Formula; Symmetry; Theory; Remark; Result
PrInO3 perovskite; -; r2SCAN; 4f levels left out; calculated E_gap 3.4 eV
Gd2Zn(SO4)2(TeO3)2; P-1, No. 2; r2SCAN; -; "magnitude of ms(Gd) with SOC 6.84 μB; total spin magnetization with SOC 13.94 μB per formula unit"
Sc2Hf3TiN6; C2/m; r2SCAN; -; "main component Vzz of the EFG tensor at Sc 0.15 ×10²¹ V/m²; EFG asymmetry (Sc) 0.64; magnitude of e²qQ/h at the Sc site 0.818 MHz; highest ν_NQR(Sc) 0.168 MHz; main component Vzz of the EFG tensor at Ti -0.49 ×10²¹ V/m²; EFG asymmetry (Ti) 0.01"
Ba5V5O14; C2; r2SCAN+U; -; "valence band effective density of states Nv at 300 K 7.8e+19 per cm³; ΔE to next VB (same spin) 0.06 eV; magnitude of the VBM offset between spin channels 2.20 eV"
K3BaI4; P63/mmc, No. 194; r2SCAN+rVV10; -; effective mass of electrons 0.49 m_0
Pt2Sn; I4/mmm, No. 139; r2SCAN; -; "5d orbital population per Pt atom (occupied states) 9.1; occupied Pt 5d band centre relative to EF -3.20 eV; 5s orbital population per Sn atom (occupied states) 1.4; occupied Sn 5s band centre relative to EF -8.20 eV; 5p orbital population per Sn atom (occupied states) 2.5; occupied Sn 5p band centre relative to EF -4.30 eV"
Y4Sc2C3S3; C2/c, No. 15; r2SCAN; -; "ratio of bulk to shear moduli (K/G) 1.44; longitudinal wave speed cL 7.04 km/s; vt 4.23 km/s; average sound velocity 4.67 km/s; θD 532 K; minimum lattice thermal conductivity 1.3 W m-1 K-1"
K2VSe2S; P-1, No. 2; r2SCAN+rVV10; -; "3p orbital population per K atom (occupied states) 6.0; centre of gravity of the occupied K 3p states with respect to the top of the valence band -13.84 eV; 3d orbital population per V atom (occupied states) 3.8; centre of gravity of the occupied V 3d states with respect to the top of the valence band -2.39 eV; 4p orbital population per Se atom (occupied states) 4.9; centre of gravity of the occupied Se 4p states with respect to the top of the valence band -2.16 eV"